First-principles data

* InAlN2 (Pmn21), neutral N interstitial, 32-atom cell, from the pure elements: GGA-PBEsol defect formation enthalpy ΔH_f 3.86 eV